Calculated properties

We ran r2SCAN meta-GGA on triclinic Ru7Sr2O18 (#2) and found that its elastic constant C45 is 4.2 GPa, its elastic constant C46 is -4.1 GPa and its elastic constant C56 is 11.2 GPa. When LaY2MgO (P4/mmm) is calculated with r2SCAN meta-GGA, the elastic constant C11 is 103 GPa, the elastic constant C12 is 56.9 GPa, the elastic constant C13 is 34.9 GPa, the elastic constant C33 is 127 GPa, the elastic constant C44 is 42.5 GPa and the elastic constant C66 is 51.7 GPa. When MgAg4Sn (C2/m) is calculated with r2SCAN meta-GGA, the elastic constant C11 is 120 GPa, the elastic constant C12 is 73.2 GPa, the elastic constant C13 is 56.2 GPa, the elastic constant C22 is 99.0 GPa, the elastic constant C23 is 75.7 GPa and the elastic constant C33 is 112 GPa. We ran r2SCAN meta-GGA on monoclinic PuAg3Li2O6 (#12) and found that its elastic constant C44 is 5.5 GPa, its elastic constant C55 is 6.8 GPa, its elastic constant C66 is 30.4 GPa, its elastic constant C15 is 0.5 GPa, its elastic constant C25 is 0.1 GPa and its elastic constant C35 is -0.9 GPa. When monoclinic Be2Br3Cl (#8) is calculated with r2SCAN+rVV10, the elastic constant C46 is 2.0 GPa. We ran r2SCAN meta-GGA on Zr3Cu4Si6 (I4/mmm) and found that its elastic constant C11 is 260 GPa, its elastic constant C12 is 81.9 GPa, its elastic constant C13 is 96.4 GPa, its elastic constant C33 is 208 GPa, its elastic constant C44 is 111 GPa and its elastic constant C66 is 109 GPa. We ran r2SCAN meta-GGA on orthorhombic In3ZrMg2 (#65) and found that its elastic constant C44 is 51.0 GPa, its elastic constant C55 is 53.1 GPa and its elastic constant C66 is 42.0 GPa. When monoclinic Pd4Zr2HfP4 (#6) is calculated with r2SCAN meta-GGA, the elastic constant C46 is -0.9 GPa. When triclinic Mn8Nb3Ta (#1) is calculated with r2SCAN meta-GGA, the elastic constant C44 is 93.1 GPa, the elastic constant C55 is 97.6 GPa, the elastic constant C66 is 103 GPa, the elastic constant C14 is -0.5 GPa, the elastic constant C15 is -0.6 GPa and the elastic constant C16 is -0.1 GPa. When monoclinic Ni5Co (#12) is calculated with r2SCAN meta-GGA, the elastic constant C46 is 18.0 GPa. When tetragonal Al5NiCo4 (#123) is calculated with r2SCAN meta-GGA, the elastic constant C11 is 293 GPa, the elastic constant C12 is 127 GPa, the elastic constant C13 is 124 GPa, the elastic constant C33 is 278 GPa, the elastic constant C44 is 154 GPa and the elastic constant C66 is 153 GPa. We ran r2SCAN meta-GGA on orthorhombic Ir3Co (#25) and found that its elastic constant C44 is 105 GPa, its elastic constant C55 is 157 GPa and its elastic constant C66 is 138 GPa. When monoclinic Ti3Ni3Te2O16 (#8) is calculated with r2SCAN+U, the elastic constant C11 is 182 GPa, the elastic constant C12 is 73.4 GPa, the elastic constant C13 is 80.5 GPa, the elastic constant C22 is 242 GPa, the elastic constant C23 is 81.2 GPa and the elastic constant C33 is 219 GPa. When rhombohedral LiSr3Be3B3O9F4 (#160) is calculated with r2SCAN meta-GGA, the elastic constant C11 is 142 GPa, the elastic constant C12 is 60.5 GPa, the elastic constant C13 is 44.5 GPa, the elastic constant C33 is 93.8 GPa, the elastic constant C44 is 31.3 GPa and the elastic constant C14 is 12.3 GPa. We ran r2SCAN+rVV10 on orthorhombic NbAgCs2S4 (#70) and found that its elastic constant C44 is 3.7 GPa, its elastic constant C55 is 3.4 GPa and its elastic constant C66 is 13.1 GPa. When triclinic In2FeTe3Se (#1) is calculated with r2SCAN+rVV10, the elastic constant C11 is 40.4 GPa, the elastic constant C12 is 24.5 GPa, the elastic constant C13 is 25.2 GPa, the elastic constant C22 is 45.3 GPa, the elastic constant C23 is 23.9 GPa and the elastic constant C33 is 41.2 GPa. We ran r2SCAN meta-GGA on orthorhombic Pt2NbTa (#65) and found that its elastic constant C11 is 484 GPa, its elastic constant C12 is 180 GPa, its elastic constant C13 is 96.7 GPa, its elastic constant C22 is 443 GPa, its elastic constant C23 is 179 GPa and its elastic constant C33 is 488 GPa. When rhombohedral TiSbS2 (#166) is calculated with r2SCAN meta-GGA, the elastic constant C11 is 131 GPa, the elastic constant C12 is 41.9 GPa, the elastic constant C13 is 33.2 GPa, the elastic constant C33 is 192 GPa, the elastic constant C44 is 8.9 GPa and the elastic constant C14 is -0.2 GPa. When orthorhombic CuRhZr (#63) is calculated with r2SCAN meta-GGA, the elastic constant C44 is 41.9 GPa, the elastic constant C55 is 85.9 GPa and the elastic constant C66 is 49.9 GPa. We ran r2SCAN+U on monoclinic ZnVO7Se2 (#14) and found that its elastic constant C11 is 125 GPa, its elastic constant C12 is 5.9 GPa, its elastic constant C13 is 32.4 GPa, its elastic constant C22 is 118 GPa, its elastic constant C23 is 12.7 GPa and its elastic constant C33 is 56.7 GPa. When tetragonal Cu2Bi2YO4S2 (#139) is calculated with r2SCAN+rVV10, the elastic constant C11 is 174 GPa, the elastic constant C12 is 88.8 GPa, the elastic constant C13 is 41.6 GPa, the elastic constant C33 is 101 GPa, the elastic constant C44 is 34.7 GPa and the elastic constant C66 is 75.4 GPa. We ran r2SCAN meta-GGA on monoclinic VTa2C2 (#12) and found that its elastic constant C46 is -12.6 GPa. We ran r2SCAN meta-GGA on hexagonal Ga3IrMg2 (#194) and found that its elastic constant C11 is 161 GPa, its elastic constant C12 is 80.5 GPa, its elastic constant C13 is 69.3 GPa, its elastic constant C33 is 233 GPa and its elastic constant C44 is 51.1 GPa. When orthorhombic PdMg4La (#51) is calculated with r2SCAN meta-GGA, the elastic constant C44 is 25.5 GPa, the elastic constant C55 is 29.9 GPa and the elastic constant C66 is 41.4 GPa.